Calculated properties

- an extra Co atom in amorphous SiO2 of ordinary density, built by bond switching, charge -1, mean over cells' lowest sites: r2SCAN (remark: this method missed its lab check; the glass is a bond-switching model) distance from Co to its nearest atom 1.94 Å
- an extra Co atom in amorphous As2Se3, charge -1, mean over cells' lowest sites: r2SCAN (remark: this method missed its lab check; a learned potential made the glass; the guest binds to a flaw of the glass in some cells) distance from Co to its nearest atom 2.32 Å